First-principles data

1. InAl3Sb4 (Cm): HSE06 theoretical minimum direct energy gap 1.640 eV